formula, space group, case, method, calculated band gap [eV]
rhombohedral Ca₄La, "R3̄m, rhombohedral", "(112̄0) face, 3.8-Å-thick slab", r2SCAN+SOC, 0.00